{"formula": "In4GaN2Sb3", "sg": "R3m", "xc": "HSE12s", "calculated band-gap energy [eV]": 0.00}
{"formula": "BeNaAgSiSe4", "sg": "I-4", "xc": "r2SCAN", "calculated smallest valence-to-conduction band gap at the same k-point [eV]": 2.159}
{"formula": "Zr3SSe5", "sg": "P3m1", "case": "at 4 GPa", "xc": "PET-OMAD-S+D3(BJ) (machine-learned potential)", "lowest zone-center optical phonon frequency (negative if imaginary) [cm⁻¹]": 42.35}
{"formula": "Rh8CuAu", "sg": "P4/m", "xc": "LDA", "remark": "doubtful: it includes the strain energy of another functional's geometry", "formation energy from the elements [eV per atom]": 0.11}